Simulation summary

In the lab, Tl2O3 (Ia-3) shows a cohesive energy of 3.12 eV per atom (heats of formation). In the lab, Tl2O3 (amorphous) shows a density of 9.65 g/cm³ (294 K). We ran r2SCAN on Tl<sub>2</sub>O<sub>3</sub> in Fdd2, No. 43 (no spin) and found that its mass per unit volume is 10.53 g/cm³ and its cohesive energy of the solid is 3.23 eV per atom.
When IrO<sub>2</sub>H in Pmn2<sub>1</sub>, No. 31 is calculated with r²SCAN+U, the mass per unit volume is 11.07 g/cm³ and the signed distance to the hull of all other phases (positive above) is 114 meV per atom.
We ran r²SCAN+U on Ti<sub>2</sub>GdNaO<sub>6</sub> in Pmn2<sub>1</sub>, No. 31 and found that its mass per unit volume is 5.55 g/cm³ and its signed distance to the hull of all other phases (positive above) is -4 meV per atom.
When scheelite-type OsKO<sub>4</sub> is calculated with r2SCAN, the mass per unit volume is 4.78 g/cm³, the signed distance to the hull of all other phases (positive above) is -33 meV per atom and the cohesive energy of the solid is 4.79 eV per atom.
When Rb<sub>4</sub>MoO<sub>6</sub> in P1, No. 1 is calculated with r²SCAN+rVV10, the mass per unit volume is 3.63 g/cm³, the signed distance to the hull of all other phases (positive above) is 57 meV per atom and the cohesive energy of the solid is 4.24 eV per atom.
We ran r2SCAN on TiCaF<sub>6</sub> in Fm-3m, No. 225 and found that its mass per unit volume is 2.40 g/cm³ and its cohesive energy of the solid is 5.42 eV per atom.
We ran r2SCAN on LuB in Fm-3m, No. 225 and found that its mass per unit volume is 9.00 g/cm³, its signed distance to the hull of all other phases (positive above) is 755 meV per atom, its cohesive energy of the solid is 5.08 eV per atom and its N(E<sub>F</sub>) is 0.85 per eV per atom.
When YNa<sub>2</sub>SbS<sub>4</sub> in P2/m, No. 10 is calculated with r2SCAN, the mass per unit volume is 3.50 g/cm³ and the signed distance to the hull of all other phases (positive above) is 28 meV per atom.
We ran r²SCAN+U+rVV10 on Tl4Fe3Cl12 in I4/mmm and found that its mass per unit volume is 4.97 g/cm³ and its signed distance to the hull of all other phases (positive above) is 11 meV per atom.
We ran r2SCAN on Li<sub>3</sub>AsSe<sub>3</sub> in R3c, No. 161 and found that its mass per unit volume is 3.61 g/cm³, its signed distance to the hull of all other phases (positive above) is 18 meV per atom and its cohesive energy of the solid is 3.13 eV per atom.
We ran r²SCAN+U+rVV10 on RbNiWCl6 in P312 and found that its mass per unit volume is 3.57 g/cm³ and its signed distance to the hull of all other phases (positive above) is 21 meV per atom.
Experiment gives Ti (P63/mmc) a density of 4.5 g/cm³ (298 K) and a cohesive energy of 4.855 eV per atom (sublimation energy). We ran r2SCAN on alpha-Ti in P6<sub>3</sub>/mmc, No. 194 and found that its mass per unit volume is 4.59 g/cm³, its signed distance to the hull of all other phases (positive above) is 22 meV per atom, its cohesive energy of the solid is 4.67 eV per atom and its N(E<sub>F</sub>) is 0.81 per eV per atom.